Relaxed structures from a DFT study of MeOH adsorbed on fluorinated wurtzite ZnO(0001), with 5.6 bridging F per nm²

They can include metastable forms and reference structures, such as a clean host or a free molecule. Learned potentials proposed many of the starting structures, and made any amorphous part.

A slab (CF6H10O49Zn48), relaxed in r2SCAN+rVV10 with the first 54 atoms held:
114
Lattice="11.174 0 0 -5.587 9.677 0 0 0 28" pbc="T T F"
H 0.863 1.576 5
H 6.45 1.576 5
H 0.863 4.802 5
H 6.45 4.801 5
H 0.863 8.027 5
H 6.45 8.027 5
O 0.86 1.577 5.964
O 6.447 1.577 5.964
O 3.672 3.197 5.997
O 9.259 3.197 5.997
O 0.86 4.803 5.964
O 6.447 4.803 5.964
O -1.915 6.423 5.997
O 3.672 6.423 5.997
O 0.86 8.028 5.964
O 6.447 8.029 5.964
O -1.915 9.648 5.997
O 3.672 9.649 5.997
Zn 4.475 1.585 6.592
Zn 10.062 1.585 6.592
Zn 1.898 3.19 6.626
Zn 7.486 3.19 6.626
Zn -1.112 4.81 6.592
Zn 4.475 4.81 6.592
Zn -3.688 6.416 6.626
Zn 1.899 6.416 6.626
Zn -1.112 8.036 6.592
Zn 4.475 8.036 6.592
Zn -3.688 9.642 6.626
Zn 1.898 9.642 6.626
O 4.606 1.587 8.586
O 10.193 1.587 8.586
O 1.752 3.179 8.559
O 7.339 3.179 8.559
O -0.981 4.812 8.586
O 4.606 4.812 8.586
O 1.752 6.405 8.559
O 7.339 6.405 8.559
O -0.981 8.038 8.586
O 4.606 8.038 8.586
O -3.836 9.63 8.559
O 1.752 9.63 8.559
Zn 3.638 3.2 9.166
Zn 9.225 3.2 9.166
Zn -1.949 6.425 9.166
Zn 3.638 6.425 9.166
Zn -1.949 9.651 9.166
Zn 3.638 9.651 9.166
Zn 0.864 1.565 9.272
Zn 6.451 1.565 9.272
Zn 0.864 4.791 9.272
Zn 6.451 4.79 9.272
Zn 0.864 8.016 9.272
Zn 6.451 8.016 9.272
O 9.181 0.01 11.147
O 3.604 3.209 11.143
O 9.187 3.179 11.133
O -1.963 6.385 11.113
O 3.647 6.448 11.135
O -2.001 9.602 11.143
O 6.419 1.539 11.2
O 0.916 4.823 11.23
O 6.46 4.788 11.195
O 0.854 8.03 11.223
O 6.465 8.023 11.227
O 0.875 1.585 11.268
Zn 4.528 1.561 11.702
Zn -1.009 4.785 11.704
Zn 4.58 4.819 11.744
Zn 4.559 8.084 11.733
Zn 10.135 1.598 11.815
Zn -1.044 7.988 11.769
Zn 1.802 3.208 11.932
Zn 7.336 3.156 11.856
Zn 7.398 6.381 11.873
Zn 1.831 6.461 11.886
Zn -3.805 9.625 11.931
Zn 1.769 9.639 11.929
O 4.401 1.532 13.631
O -0.919 4.693 13.632
O 4.61 4.847 13.68
O -1.124 7.88 13.707
O 4.572 8.195 13.68
O 10.143 1.67 13.787
O 7.26 3.057 13.789
O 7.424 6.353 13.813
O 1.937 6.537 13.873
O 1.714 9.627 13.896
O 1.828 3.277 13.982
O -3.835 9.592 13.973
Zn 3.778 3.231 14.314
Zn 9.113 3.256 14.29
Zn 0.857 4.976 14.333
Zn 3.838 6.501 14.312
Zn -1.897 9.546 14.322
Zn 9.173 0.045 14.418
Zn 0.835 1.616 14.418
Zn 6.377 7.888 14.353
Zn 6.198 1.528 14.509
Zn -1.883 6.204 14.481
Zn 0.676 8.024 14.535
Zn 6.44 4.743 14.627
F 5.321 3.135 15.647
F 8.424 4.648 15.644
F -0.052 6.317 15.636
F 5.428 6.528 15.625
F -0.326 9.6 15.637
F 9.607 0.202 16.262
O 0.473 1.57 16.394
H -0.373 0.997 16.456
H -0.579 3.377 16.654
H 1.17 3.398 17.019
C 0.255 2.807 17.084
H 0.038 2.611 18.134

A slab (CF6H10O49Zn48), relaxed in r2SCAN+rVV10 with the first 54 atoms held:
114
Lattice="11.174 0 0 -5.587 9.677 0 0 0 28" pbc="T T F"
H 0.863 1.576 5
H 6.45 1.576 5
H 0.863 4.802 5
H 6.45 4.801 5
H 0.863 8.027 5
H 6.45 8.027 5
O 0.86 1.577 5.964
O 6.447 1.577 5.964
O 3.672 3.197 5.997
O 9.259 3.197 5.997
O 0.86 4.803 5.964
O 6.447 4.803 5.964
O -1.915 6.423 5.997
O 3.672 6.423 5.997
O 0.86 8.028 5.964
O 6.447 8.029 5.964
O -1.915 9.648 5.997
O 3.672 9.649 5.997
Zn 4.475 1.585 6.592
Zn 10.062 1.585 6.592
Zn 1.898 3.19 6.626
Zn 7.486 3.19 6.626
Zn -1.112 4.81 6.592
Zn 4.475 4.81 6.592
Zn -3.688 6.416 6.626
Zn 1.899 6.416 6.626
Zn -1.112 8.036 6.592
Zn 4.475 8.036 6.592
Zn -3.688 9.642 6.626
Zn 1.898 9.642 6.626
O 4.606 1.587 8.586
O 10.193 1.587 8.586
O 1.752 3.179 8.559
O 7.339 3.179 8.559
O -0.981 4.812 8.586
O 4.606 4.812 8.586
O 1.752 6.405 8.559
O 7.339 6.405 8.559
O -0.981 8.038 8.586
O 4.606 8.038 8.586
O -3.836 9.63 8.559
O 1.752 9.63 8.559
Zn 3.638 3.2 9.166
Zn 9.225 3.2 9.166
Zn -1.949 6.425 9.166
Zn 3.638 6.425 9.166
Zn -1.949 9.651 9.166
Zn 3.638 9.651 9.166
Zn 0.864 1.565 9.272
Zn 6.451 1.565 9.272
Zn 0.864 4.791 9.272
Zn 6.451 4.79 9.272
Zn 0.864 8.016 9.272
Zn 6.451 8.016 9.272
O 9.179 0.015 11.149
O 3.604 3.213 11.143
O 9.188 3.179 11.136
O -1.96 6.383 11.112
O 3.647 6.447 11.135
O -1.998 9.605 11.141
O 6.422 1.54 11.2
O 0.913 4.824 11.231
O 6.461 4.786 11.195
O 0.858 8.03 11.223
O 6.463 8.023 11.225
O 0.87 1.587 11.269
Zn 4.529 1.565 11.698
Zn -1.009 4.784 11.712
Zn 4.582 4.821 11.748
Zn 4.555 8.086 11.728
Zn 10.132 1.601 11.827
Zn -1.041 7.988 11.761
Zn 1.801 3.21 11.93
Zn 7.339 3.156 11.862
Zn 7.398 6.381 11.864
Zn 1.832 6.459 11.888
Zn -3.804 9.626 11.92
Zn 1.767 9.64 11.934
O 4.401 1.538 13.626
O -0.921 4.691 13.642
O 4.617 4.851 13.686
O -1.12 7.882 13.698
O 4.567 8.199 13.673
O 10.137 1.673 13.806
O 7.261 3.055 13.795
O 7.424 6.359 13.802
O 1.939 6.532 13.875
O 1.706 9.626 13.904
O 1.827 3.275 13.978
O -3.829 9.589 13.957
Zn 3.775 3.235 14.311
Zn 9.111 3.262 14.317
Zn 0.856 4.975 14.342
Zn 3.84 6.505 14.316
Zn 6.375 7.891 14.332
Zn -1.894 9.547 14.304
Zn 9.167 0.043 14.424
Zn 0.83 1.617 14.406
Zn 6.192 1.531 14.513
Zn -1.886 6.21 14.476
Zn 0.674 8.021 14.537
Zn 6.445 4.747 14.626
F 8.393 4.669 15.639
F -0.057 6.339 15.629
F 5.434 6.548 15.626
F -0.35 9.608 15.643
F 5.308 3.125 15.653
F 9.607 0.157 16.27
H -0.365 0.931 16.449
O 0.51 1.462 16.377
H -3.943 9.492 16.998
H 2.445 1.406 17.073
C 1.503 0.876 17.226
H 1.204 0.978 18.269

A slab (CF6H10O49Zn48), relaxed in r2SCAN+rVV10 with the first 54 atoms held:
114
Lattice="11.174 0 0 -5.587 9.677 0 0 0 28" pbc="T T F"
H 0.863 1.576 5
H 6.45 1.576 5
H 0.863 4.802 5
H 6.45 4.801 5
H 0.863 8.027 5
H 6.45 8.027 5
O 0.86 1.577 5.964
O 6.447 1.577 5.964
O 3.672 3.197 5.997
O 9.259 3.197 5.997
O 0.86 4.803 5.964
O 6.447 4.803 5.964
O -1.915 6.423 5.997
O 3.672 6.423 5.997
O 0.86 8.028 5.964
O 6.447 8.029 5.964
O -1.915 9.648 5.997
O 3.672 9.649 5.997
Zn 4.475 1.585 6.592
Zn 10.062 1.585 6.592
Zn 1.898 3.19 6.626
Zn 7.486 3.19 6.626
Zn -1.112 4.81 6.592
Zn 4.475 4.81 6.592
Zn -3.688 6.416 6.626
Zn 1.899 6.416 6.626
Zn -1.112 8.036 6.592
Zn 4.475 8.036 6.592
Zn -3.688 9.642 6.626
Zn 1.898 9.642 6.626
O 4.606 1.587 8.586
O 10.193 1.587 8.586
O 1.752 3.179 8.559
O 7.339 3.179 8.559
O -0.981 4.812 8.586
O 4.606 4.812 8.586
O 1.752 6.405 8.559
O 7.339 6.405 8.559
O -0.981 8.038 8.586
O 4.606 8.038 8.586
O -3.836 9.63 8.559
O 1.752 9.63 8.559
Zn 3.638 3.2 9.166
Zn 9.225 3.2 9.166
Zn -1.949 6.425 9.166
Zn 3.638 6.425 9.166
Zn -1.949 9.651 9.166
Zn 3.638 9.651 9.166
Zn 0.864 1.565 9.272
Zn 6.451 1.565 9.272
Zn 0.864 4.791 9.272
Zn 6.451 4.79 9.272
Zn 0.864 8.016 9.272
Zn 6.451 8.016 9.272
O 3.588 3.196 11.136
O 9.196 3.195 11.116
O -2.006 6.434 11.129
O 3.602 6.395 11.14
O 3.576 9.63 11.13
O -1.984 9.67 11.141
O 0.873 1.548 11.217
O 6.462 1.565 11.229
O 0.875 4.827 11.217
O 6.464 4.809 11.227
O 0.892 8.023 11.233
O 6.474 8.026 11.232
Zn 4.563 1.602 11.746
Zn 10.135 1.567 11.677
Zn -1.035 4.82 11.681
Zn 4.565 4.79 11.747
Zn -1.024 8.043 11.68
Zn 4.558 8.022 11.687
Zn 1.75 3.187 11.875
Zn 7.38 3.187 11.899
Zn 1.798 6.416 11.96
Zn 7.367 6.412 11.957
Zn -3.792 9.632 11.952
Zn 1.777 9.64 11.964
O 10.096 1.554 13.605
O -1.067 4.834 13.609
O 4.533 8.005 13.619
O -1.044 8.064 13.612
O 4.554 1.666 13.697
O 4.567 4.736 13.697
O 1.669 3.183 13.843
O 7.439 3.188 13.856
O 1.831 6.406 13.967
O 7.394 6.416 13.965
O -3.759 9.64 13.959
O 1.794 9.642 13.978
Zn 3.747 0.008 14.311
Zn 3.542 3.207 14.289
Zn 9.325 3.196 14.277
Zn 3.75 6.381 14.337
Zn -1.867 6.452 14.292
Zn 3.712 9.617 14.296
Zn 0.673 1.555 14.49
Zn 0.68 4.816 14.511
Zn 0.699 8.03 14.543
Zn 6.283 8.023 14.542
Zn 6.338 1.625 14.568
Zn 6.353 4.766 14.562
F -0.297 3.198 15.634
F -0.277 6.454 15.627
F 5.315 9.637 15.627
F 5.317 6.432 15.659
F -0.308 9.671 15.67
F 5.958 3.205 15.921
O 3.498 3.331 16.325
H 4.482 3.28 16.466
H 3.2 1.33 16.87
H 1.756 2.402 16.869
C 2.82 2.331 17.099
H 2.959 2.53 18.162

A slab (CF6H10O49Zn48), relaxed in r2SCAN+rVV10 with the first 54 atoms held:
114
Lattice="11.174 0 0 -5.587 9.677 0 0 0 28" pbc="T T F"
H 0.863 1.576 5
H 6.45 1.576 5
H 0.863 4.802 5
H 6.45 4.801 5
H 0.863 8.027 5
H 6.45 8.027 5
O 0.86 1.577 5.964
O 6.447 1.577 5.964
O 3.672 3.197 5.997
O 9.259 3.197 5.997
O 0.86 4.803 5.964
O 6.447 4.803 5.964
O -1.915 6.423 5.997
O 3.672 6.423 5.997
O 0.86 8.028 5.964
O 6.447 8.029 5.964
O -1.915 9.648 5.997
O 3.672 9.649 5.997
Zn 4.475 1.585 6.592
Zn 10.062 1.585 6.592
Zn 1.898 3.19 6.626
Zn 7.486 3.19 6.626
Zn -1.112 4.81 6.592
Zn 4.475 4.81 6.592
Zn -3.688 6.416 6.626
Zn 1.899 6.416 6.626
Zn -1.112 8.036 6.592
Zn 4.475 8.036 6.592
Zn -3.688 9.642 6.626
Zn 1.898 9.642 6.626
O 4.606 1.587 8.586
O 10.193 1.587 8.586
O 1.752 3.179 8.559
O 7.339 3.179 8.559
O -0.981 4.812 8.586
O 4.606 4.812 8.586
O 1.752 6.405 8.559
O 7.339 6.405 8.559
O -0.981 8.038 8.586
O 4.606 8.038 8.586
O -3.836 9.63 8.559
O 1.752 9.63 8.559
Zn 3.638 3.2 9.166
Zn 9.225 3.2 9.166
Zn -1.949 6.425 9.166
Zn 3.638 6.425 9.166
Zn -1.949 9.651 9.166
Zn 3.638 9.651 9.166
Zn 0.864 1.565 9.272
Zn 6.451 1.565 9.272
Zn 0.864 4.791 9.272
Zn 6.451 4.79 9.272
Zn 0.864 8.016 9.272
Zn 6.451 8.016 9.272
O 3.588 3.196 11.136
O 9.196 3.195 11.116
O -2.006 6.434 11.129
O 3.602 6.394 11.14
O 3.576 9.629 11.13
O -1.984 9.67 11.141
O 0.873 1.547 11.217
O 6.462 1.565 11.229
O 0.875 4.827 11.217
O 6.464 4.808 11.227
O 0.893 8.023 11.233
O 6.474 8.026 11.232
Zn 4.563 1.602 11.745
Zn 10.135 1.567 11.677
Zn -1.035 4.82 11.681
Zn 4.565 4.79 11.747
Zn -1.024 8.042 11.68
Zn 4.558 8.021 11.687
Zn 1.75 3.187 11.875
Zn 7.38 3.187 11.9
Zn 1.798 6.416 11.96
Zn 7.366 6.412 11.957
Zn -3.792 9.632 11.952
Zn 1.777 9.64 11.963
O 10.095 1.554 13.605
O -1.067 4.833 13.61
O 4.533 8.005 13.619
O -1.044 8.063 13.612
O 4.555 1.665 13.697
O 4.567 4.734 13.697
O 1.669 3.182 13.843
O 7.439 3.188 13.857
O 1.831 6.405 13.967
O 7.394 6.415 13.965
O -3.76 9.639 13.959
O 1.794 9.641 13.978
Zn 3.747 0.007 14.31
Zn 3.542 3.205 14.29
Zn 9.325 3.196 14.277
Zn 3.75 6.379 14.337
Zn -1.867 6.451 14.292
Zn 3.712 9.616 14.296
Zn 0.673 1.554 14.49
Zn 0.68 4.816 14.512
Zn 0.699 8.029 14.543
Zn 6.283 8.022 14.542
Zn 6.338 1.624 14.569
Zn 6.352 4.765 14.563
F -0.297 3.198 15.634
F -0.276 6.453 15.627
F 5.315 9.637 15.627
F 5.317 6.431 15.659
F -0.308 9.669 15.67
F 5.957 3.203 15.922
O 3.497 3.325 16.326
H 4.48 3.273 16.468
H 3.181 1.323 16.857
H 1.749 2.413 16.88
C 2.815 2.327 17.099
H 2.968 2.514 18.162
